Crystal; Symmetry; Case; Method; Remark; WF [eV]
BaAg2; P6/mmm; (11-20) surface, 9.6 Å film; HSE06; -; 2.80
tetragonal GeMoSi (100) surface; P4/nmm; 8.5 Å slab; LDA; -; 4.96
monoclinic S2SnTe2Zr; Pm; two-dimensional (2D) nanosheet, 1-layer slab; r²SCAN+D3(BJ); doubtful; 5.57
tetragonal AuMoV2 (100) surface; P4/nmm; 9.2 Å slab; HSE03; -; 3.91
trigonal Br6Cs2Ta (0001) surface; P-3m1; 12.5 Å slab; LDA; -; 3.75
Ni3Sn2Sb; Cmcm; (110) surface, 17.7 Å film; PBEsol; -; 4.62
rhombohedral CoIrLa6 (10-10) surface; R-3; 5.9 Å slab; HSE06; -; 2.55
orthorhombic NbPtSi (010) surface; Pnma; 3.8 Å slab; PBEsol; -; 4.60
AlCoCu2; -; slab cut parallel to the (11-20) plane, ≈8 Å thick, Al → In substitution at the outermost Al sites; PBEsol; -; 4.37
orthorhombic KO5RuSr2 (010) surface; Immm; 9.1 Å slab; r2SCAN; not the ground state; 4.38
tetragonal Rh4Sc4Y5 (101) surface; I4/m; 11.8 Å slab; HSE06; -; 3.06
tetragonal RuSc2Zn2 (110) surface; I4/mmm; 6.8 Å slab; HSE06; -; 4.12